First-principles data

Within r²SCAN, the (101) surface of tetragonal SmPt2Si2 (P4/nmm) is found to have an electron work function of 3.3 eV.